DFT results

| formula | case | theory | remark | log10 of the uptake selectivity for Mo(110) over SiO₂ (ratio of rates) at 250 °C |
|---|---|---|---|---|
| bare Mo(110) versus amorphous SiO2 with 4.1 OH per nm² | initial uptake of MoCl5 after the inhibitor bis(dimethylamino)dimethylsilane (100 Pa; a layer with a one-molecule gap in each cell wherever it stays), precursor at 10 Pa | transition-state theory on optB88-vdW//r2SCAN+rVV10 (no better than guessing on published processes) | r2SCAN+rVV10 missed its lab check on sticking probabilities; first steps on ideal surfaces, not a film's selectivity; one patch of a glass that a learned potential made; the slab has a lower form; this approach missed its lab check on selectivity; uptake on Mo(110) is rough | 4.1 |